| crystal | space group | case | functional | work function [eV] |
|---|---|---|---|---|
| SnAsTe3 | R3m | sheet, 2 layers | LDA | 5.10 |